{"formula": "trigonal sodium lithium vanadium sulfide NaLiV2S4", "sg": "P-3m1", "case": "lattice fixed to that of NaLiTa2S4", "xc": "rVV10", "theoretical band gap [eV]": 0.25}
{"formula": "monoclinic Sc2Ge2O7", "sg": "C2/c", "xc": "DFT-r2SCAN", "remark": "doubtful", "hole mass (harmonic mean over directions) [m_e]": 3.223}
{"formula": "cubic La3RuSn intermetallic", "sg": "Pm-3m", "xc": "SOGGA", "Poisson's ratio (Hill average)": 0.293, "longitudinal speed of sound in a polycrystal [km/s]": 3.796, "transverse speed of sound in a polycrystal [km/s]": 2.054, "elastic Debye temperature [K]": 218.5}
{"formula": "rhombohedral In4Al3N6Sb", "sg": "R3m", "xc": "DFT-r2SCAN", "volume [Å³/atom]": 15.5}
{"formula": "Ga4TaNb3O16", "sg": "C2", "case": "-2.4% uniaxial strain along [001]", "xc": "DFT-PBEsol", "remark": "doubtful", "hole mass (harmonic mean over directions) [m_e]": 1.616}
{"formula": "monoclinic CBr3F3Ge", "sg": "C2/m", "case": "at 3 GPa", "xc": "r²SCAN+D3(BJ)", "mean electron mass [m_e]": 1.40}
{"formula": "BaSrAg2BiSb", "sg": "Imm2", "xc": "DFT-r2SCAN", "remark": "doubtful: the gap is so narrow that the bands may be crossed or inverted", "theoretical band gap [eV]": 0.02}
{"formula": "cubic barium calcium uranium oxide Ba2CaUO6", "sg": "Fm-3m", "xc": "HSE06+BSE", "remark": "doubtful", "binding energy of the lowest direct exciton [eV]": 1.706}
{"formula": "trigonal Sn3Si3C4Ge2", "sg": "P3m1", "case": "at 2 GPa", "xc": "rVV10", "volume [Å³/atom]": 17.1}
{"formula": "tetragonal PtRh4 intermetallic", "sg": "I4/m", "xc": "vdW-DF3-opt2", "volume [Å³/atom]": 14.1}
{"formula": "orthorhombic GdCN2F", "sg": "Cmcm", "xc": "SevenNet-0 (machine-learned potential)", "lowest optical phonon at the zone centre (negative if imaginary) [cm⁻¹]": 84.79}
{"formula": "trigonal AlB2N2P", "sg": "P3m1", "xc": "DFT-HSE06", "theoretical band gap [eV]": 1.16}
{"formula": "hexagonal scandium indium telluride Sc2InTe", "sg": "P6_3/mmc", "xc": "DFT-r2SCAN", "density of states within about 0.2 eV of the Fermi level [states/eV per atom]": 0.604, "shear modulus (Hill average) [GPa]": 30.65, "Young's modulus (Hill average) [GPa]": 78.90, "elastic constant C11 [GPa]": 83.34, "elastic constant C12 [GPa]": 37.93, "elastic constant C13 [GPa]": 56.59}
{"formula": "orthorhombic CaVO3", "xc": "PET-OMAD-S (machine-learned potential)", "bulk modulus [GPa]": 194}
{"formula": "monoclinic NbWS2Se2", "sg": "Pm", "case": "under biaxial strain of +1.6% in the (001) plane", "xc": "r²SCAN+D3(BJ)", "theoretical band gap [eV]": 0.00}
{"formula": "rhombohedral chromium titanium hafnium nitride CrTi2HfN4", "sg": "R3m", "xc": "DFT-r2SCAN", "theoretical band gap [eV]": 0.00}